Computed values

tetragonal B2NP (P-4m2) was studied in r2SCAN+rVV10, where its volume equals 8.7 Å³ per atom.